Computed values

Crystal & Case & Functional & Shortest adsorbate-to-substrate N–Rh bond distance [Å] & N-H bond length of the adsorbed species [Å] & Adsorbate N–N bond length [Å] \\
\hline
NH2NH adsorbed on a (211) rhodium surface already carrying 1.7 acetylacetonate groups per square nanometer & 1.78 nm² cell, acac: acetylacetonate & rev-vdW-DF2 & 2.09 & 1.03 & 1.45 \\